tetragonal Ba2Ca2BiAsO (I4mm) | r2SCAN+rVV10 | rms displacement of As along c at 298 K: 0.100 angstrom | √⟨u_⊥c²⟩ of As at 298 K: 0.097 angstrom | rms displacement of O along c at 298 K: 0.119 angstrom | √⟨u_⊥c²⟩ of O at 298 K: 0.089 angstrom
trigonal CaMg2AsP (P3m1) | r2SCAN | rms displacement of P along c at 298 K: 0.085 angstrom | √⟨u_⊥c²⟩ of P at 298 K: 0.083 angstrom